Simulation summary

CaLaZnIn (F-43m) by GGA-PBEsol → mean atomic volume 27 Å³/atom
IrRh₃ (Pmmm) by GGA-PBEsol → mean atomic volume 14 Å³/atom
Ag2ZnAsSe2S2 (C2) by GGA-PBEsol → mean atomic volume 23 Å³/atom
V4W3Mn (P4/mmm) by r²SCAN+rVV10 → mean atomic volume 14 Å³/atom